DFT results

CoGe2, slab model of the (100) surface, thickness t ≈ 7 Å by DFT-PBEsol → workfunction 4.71 eV